Formula; Symmetry; Case; Theory; Remark; Result
amorphous In-Zn-O with In:Zn = 1:3; -; "Zn atom (bonded to 4 O; 2.85 Å from the defect) at an O vacancy holding one H (charge +1; as H on metal; the missing O was bonded to 1 In and 3 Zn; nearest metals Zn at 1.8 Å, In at 2.1 Å, Zn at 2.5 Å, Zn at 2.6 Å and Zn at 2.9 Å)"; HSE06 on r2SCAN geometries; "such values missed their lab check; a learned potential made the glass"; C_Q(⁶⁷Zn) 30.6 MHz
gaseous GaH(OEt); -; name: ethoxohydridogallium; G0W0@ωB97X-D3(BJ)//ωB97X-D3(BJ); not checked against measurements; "vertical ionization energy from occupied level 7 (counted from the HOMO, degenerate levels as one) 13.3 eV; vertical ionization energy from occupied level 8 (counted from the HOMO, degenerate levels as one) 13.7 eV; vertical ionization energy from occupied level 9 (counted from the HOMO, degenerate levels as one) 14.6 eV; vertical ionization energy from occupied level 10 (counted from the HOMO, degenerate levels as one) 15.8 eV; vertical ionization energy from occupied level 11 (counted from the HOMO, degenerate levels as one) 16.4 eV; vertical ionization energy from occupied level 12 (counted from the HOMO, degenerate levels as one) 20.3 eV"
gas-phase reaction V(N(CH3)2)4 + N2H4 → V(N(CH3)2)3(NH2NH) + HN(CH3)2; -; -; PW6B95-D3(BJ)//ωB97X-D3(BJ); the same calculation in ωB97M-V missed its lab check on transition metals' reaction enthalpies; ΔH_rxn at 298 K 1.4 kJ mol⁻¹
isolated Al atom on F–Si(111) with one F bonded to every outermost Si atom; -; -; PBEsol; "the same calculation in r2SCAN+rVV10 missed its lab check on barriers; an idealized termination"; activation energy for adatom hopping along the easiest direction 0.060 eV
Ni2Al3; #164; B at an interstitial site, another low site, B next to 3 Ni and 4 Al, host Al displaced off the lattice sites, 1.22 Å from the nearest ideal Al site; r2SCAN; rough, from a coarse k-mesh; relaxation volume ΔV_rel 1.6 Å³
gas-phase ion-pair formation e⁻ + Mo(NtBu)2(NMe2) → Mo(NtBu)2⁻ + NMe2⁺ (rearranged) + e⁻; -; -; B2GP-PLYP-D3(BJ)//ωB97X-D3(BJ); not checked against measurements; thermochemical threshold at 0 K 8.46 eV
HfSSe(S-Hf-Se)/GaSe in AbbA AcB stacking, HfSSe on top and its atoms listed from the bottom; -; sites lettered from the bottom, anions in capitals, strained to a common lattice; HSE06-D3(BJ) on r2SCAN+rVV10 geometries; not checked against measurements; electrostatic potential difference (vacuum above minus vacuum below) -106.0 mV
Mn at the coincidence interface between Ru(0001) and bilayer graphene; -; substituting on the most open Ru site, one solute atom per 0.82 nm², matched at 13:16 surface cells, rotated by 13.9°, graphene strained by -1% and -1%; r2SCAN+rVV10; "not checked against measurements; an idealized interface, with no sites tried inside the graphene"; E_seg relative to a substitutional site in bulk Ru (negative if bound) -0.70 eV
zinc-blende Si0.5Ge0.5; -; Ag substitutional on Si, an ordered alloy, charge +1, spin 1, about Cs symmetry, nucleus: Si with 4 Ge at 2.37 to 2.40 Å, 4.72 Å from the atom with the most spin, mean of 2 alike; r2SCAN on HSE06 geometries; -; spin density integrated over the atom's Voronoi cell 0.034 electrons
protonolysis reaction GaFI2(g) + HI(g) → GaI3(g) + HF(g); -; -; ωB97X-D3(BJ); -; "reaction entropy ΔSr (298 K, 1 bar) -17.2 J/(mol K); zero-point energy correction to the reaction enthalpy 6.7 kJ mol⁻¹"
a shorted capacitor of polar (Pca21) Hf0.5Zr0.5O2 (001) between O-ended IrO2(100) electrodes; -; 8 cation planes thick, ordered alloy, rutile IrO2 strained to fit the film, abrupt single-domain model, polarization counted from cubic fluorite, with 1/2 O added and 1/2 H added for each outermost cation at its top interface; r2SCAN+rVV10; "not checked against measurements; sensitive to spin; such voltages were far off in lab checks, mostly with the wrong sign"; built-in potential at zero displacement field (top minus bottom electron barrier) 1.53 V
bare (100) face of TiN; -; "O atom (bonded to C and Si, and to Ti of the surface; O-C 1.41 Å, O-Si 1.83 Å, O-surface Ti 2.07 Å; one of 2 alike) of intact adsorbed Si(nPr)(OMe)3, coverage 0.56 per nm²"; r2SCAN on r2SCAN+rVV10 geometries; the hole is probably overscreened in this small cell; "Bader charge of O with the core hole (hole charge included) -0.80 e; ΔN_Bader of the adsorbate (core-hole state minus ground state, overestimates charge transfer) 0.35"